Simulation summary

At the RPBE at r2SCAN's lattice level, the Hf_La–Si_La pair in hexagonal lanthanum(III) oxide (P-3m1) (charge +2, at a 4-fold site of O, C1 but nearly Cs symmetry, local vibrational mode: the 2nd highest of 4 found about its light atoms) (remark: its lab check passed, but had no case like this) shows a mode frequency (harmonic) of 807 1/cm.
At the rev-vdW-DF2 level, the band of the antisymmetric Si-O stretch of OH bonded to Si (one mode per cell) on SiO2 (amorphous, surface OSiMe3: 2.1 nm⁻², surface OH: 2.1 nm⁻²) (lateral cell size 1.5 nm²) (remark: such values missed their lab check in r2SCAN+rVV10; one small patch, and a learned potential made the glass) shows a harmonic normal-mode frequency of 1030 1/cm.
According to rev-vdW-DF2, the band of the Si-H stretch of SiH bonded to three Si (mixed with the Ge-H stretch of GeH3 bonded to Si; 3 modes per cell) at the reacting site after the step Ge2H6(g) → GeH3* + GeH3* (at two bonded surface atoms (bare Si and bare Ge)) on otherwise H-passivated (110) surface of Si (lateral cell size 1.3 nm²) (remark: the product may have lower forms) has a mean harmonic wavenumber weighted by IR intensity of 2082 1/cm.
At the r2SCAN+rVV10 level, a gain peak (mostly the antisymmetric deformation of CH3 bonded to C) in the infrared difference spectrum (after less before, reacting groups only, field normal to the surface, 20 cm-1 line width) of the step AlMe2(OiPr) → AlMe(OiPr)* + Me* on bare Ru(0001) (1.0 nm² cell) (remark: such values missed their lab check in r2SCAN+rVV10; the product may have lower forms) shows a harmonic normal-mode frequency of 1468 1/cm.
According to r2SCAN+rVV10, the band of the scissor of NH2 bonded to Si (one mode per cell) at the reacting site before the step N-H* + SiCl4 → N-SiCl3* + HCl on β-Si3N4(0001) with 6.0 NH2 and 6.0 NH per nm² (1.5 nm² cell) (remark: such values missed their lab check in r2SCAN+rVV10) has a harmonic normal-mode frequency of 1528 1/cm and a harmonic frequency of the deuterated isotopologue (D replacing H) of 1146 1/cm.
At the r2SCAN meta-GGA level, the Mg_Ga–Si_Ga pair in zincblende gallium monoarsenide (charge 0, Cs symmetry, local vibrational mode: the 4th highest of 6) shows a mode frequency (harmonic) of 339 1/cm and a harmonic mode frequency ω (defect Mg as ²⁶Mg instead of ²⁴Mg) of 329 1/cm.
At the r2SCAN+rVV10 level, the band of the skeletal bend at CH bonded to two C (mixed with the C-C stretch of CH bonded to two C; bend of CH bonded to two C; the highest in wavenumber of 4 such; one mode per cell) at the reacting site after the step O-H* + SiPh(OMe)3 → O-SiPh(OMe)2* + MeOH on hydroxylated α-Al2O3(0001) slab bearing 15.3 bridging OH per square nanometer of surface (lateral cell size 1.4 nm²) (remark: such values missed their lab check in r2SCAN+rVV10; the product may have lower forms) shows a harmonic normal-mode frequency of 1053 1/cm and a harmonic frequency of the deuterated isotopologue (D replacing H) of 856 1/cm.
At the r2SCAN+rVV10 level, the band of the Al-Cl stretch of Cl bonded to Al (one mode per cell) at the reacting site before the step O-AlCl2* + H2O → O-AlCl(OH)* + HCl (earlier: AlCl3 monomer binds at O-H and loses Cl as HCl) on amorphous InGaZnO4 with 6.9 OH per nm² (1.2 nm² cell) (remark: such values missed their lab check in r2SCAN+rVV10; one small patch, and a learned potential made the glass) shows a harmonic normal-mode frequency of 538 1/cm and a harmonic frequency of the deuterated isotopologue (D replacing H) of 534 1/cm.
According to r2SCAN+rVV10, the band of the Ge-H stretch of GeH bonded to three Ge (2 modes per cell) beside the reacting site before the step H2S(g) → SH* + H* (at two bonded surface atoms (bare Ge and bare Ge)) on otherwise H-passivated (110) surface of Ge (lateral cell size 1.4 nm²) has a mean harmonic wavenumber weighted by IR intensity of 2032 1/cm, a 0→1 transition wavenumber (Morse oscillator estimate) of 1951 1/cm and a harmonic frequency of the deuterated isotopologue (D replacing H) of 1447 1/cm.
At the rev-vdW-DF2 level, the band of the wag of SH2 bonded to Zn (mixed with the rock of SH2 bonded to Zn; the higher in wavenumber of 2 such; 2 modes per cell) at the reacting site before the step S-H* + MoO2Cl2 → S-MoO2Cl* + HCl on zinc-blende ZnS(110), with one H2S for each top Zn, a third of them split into SH and H (1.2 nm² cell) shows a mean harmonic wavenumber weighted by IR intensity of 626 1/cm.
At the r2SCAN+rVV10 level, a gain peak (mostly the C-O stretch of O bonded to C and two Mo; the 2nd highest in wavenumber of 3 such) in the infrared difference spectrum (after less before, reacting groups only, field normal to the surface, 20 cm-1 line width) of the step Ru(dmbd)(CO)3 → Ru(dmbd)(CO)2* + CO* (dmbd = 2,3-dimethylbutadiene) on bare Mo(110) (1.1 nm² cell) (remark: such values missed their lab check in r2SCAN+rVV10; the product may have lower forms) shows a harmonic normal-mode frequency of 1153 1/cm.
According to RPBE at r2SCAN's lattice, As on N's site next to B on Ga's site in wurtzite GaN (P63mc) (charge +2, C1 symmetry, local vibrational mode: the 3rd highest of 8, mostly of atoms other than the defect's B) (remark: may lie within the host's longitudinal optical band) has a mode frequency (harmonic) of 765 1/cm.